DFT results

[SevenNet-l3i5 (machine-learned potential)] CuCs2F4 (I4/mmm): formation energy from the elements = -2.29 eV atom⁻¹